Mn substituting for Co at the coincidence interface of Si-terminated CoSi2(111) with N-terminated wurtzite AlN(000-1), one solute atom per 1.10 nm², matched at 9:13 surface cells, rotated by 13.9°, AlN strained by 0.7% and 0.7% / DFT (r2SCAN) (remark: not checked against measurements; an idealized interface, with no sites tried inside the AlN; the conductor would break within itself first) / free-surface segregation energy from a substitutional site in bulk CoSi2 (negative if bound), solute on the CoSi2 fracture surface: -0.57 eV